Calculations on [Hf(C4H3O5)(OH)(H2O)3](aq) (distorted capped octahedral, singlet, ligand bound by 1 alcohol O and 2 carboxyl O; ligand, in any protonation state: L-malate) with B3LYP-D4/C-PCM with no outer waters yield a Hf–ligand alcohol O bond length of 2.040 Å, a shortest distance from Hf to a coordinated carboxyl O atom of 2.132 Å, a longest bond distance between Hf and a carboxyl O of the ligand of 2.217 Å, a Hf–O_OH distance of 2.037 Å, a shortest Hf–O_w bond distance of 2.267 Å and a longest Hf–O(H2O) bond of 2.288 Å.